First-principles data

Cu2CdHfS4 in P-42m was studied in DFT-r2SCAN, where its bulk modulus equals 58 GPa.
Ba2MgTe3 in Pnma was studied in DFT-r2SCAN, where its density equals 4.97 g/cm³, its energy above competing phases equals 6 meV/atom and its cohesive energy equals 3.86 eV/atom.
The neutral Nb vacancy in NbPdTe5 in Cmcm (Nb-rich) was studied in r²SCAN+rVV10, where its formation energy equals 4.32 eV.
Within DFT-r2SCAN, Rb2CaZn2Si2H10 in P-1 is found to have a shear modulus of 8 GPa and a Young's modulus of 21 GPa.
Within DFT-r2SCAN, Ca(O2)2 in I4/mmm is found to have a formation energy of -1.17 eV per atom.
Within DFT-r2SCAN, W6AlGe(001) surface in Pmma is found to have a work function of 3.78 eV.
Within r²SCAN+U, Sc3TaMo4O20 in P-1 (remark: the magnetic order is undecided) is found to have a largest atomic moment of 0.82 μB, a magnetisation of 0.05 T and a lead of parallel spins over the best other order of 0.0 meV per magnetic atom.
Within DFT-r2SCAN, CdGe(SO4)2 in C2/m is found to have a net magnetic moment of 0.00 μB per atom.
Within DFT-r2SCAN, the (11-24) surface of BaCu2Si in P63/mmc is found to have a work function of 2.87 eV.
Sr17In2Sn17O36 in Pm was studied in HSE06+D3, where its net magnetic moment equals 0.00 μB per atom.
Within DFT-r2SCAN, VWO4 in Pbcn is found to have a shear modulus of 116 GPa and a Young's modulus of 300 GPa.
Within r²SCAN+rVV10, SbTe3(11-22) surface in P-3m1 is found to have a surface energy of 0.30 J/m².